First-principles data

We ran DFT (r2SCAN) on c-BN:Mg (F-43m) with Mg_B on 6.25% of B sites, 5.3×10²¹ cm⁻³ (neutral impurities periodically arranged on sites of -43m symmetry, cell dimensions from r2SCAN for the undoped crystal) (remark: not checked against measurements) and found that its mean NN distance dNN of Mg is 1.823 Å, its distance of Mg from the ideal lattice position is 0.00 Å and its mean bond distance between the atom to be replaced and its first neighbours in the perfect host crystal is 1.563 Å.